Computed values

According to PET-MAD, on structures that it relaxed and DFT didn't, the (102) surface of NdMgSnSb (space group P4/nmm) (remark: on (102), nearest to Nd and Sn) has a barrier to splitting adsorbed NH3 by a learned potential, which relaxed the structures of 0.78 eV, a transition-state energy for splitting NH3 by a learned potential, which relaxed the structures of -0.47 eV and an energy of NH3's fragments side by side by a learned potential, which relaxed the structures of -1.76 eV.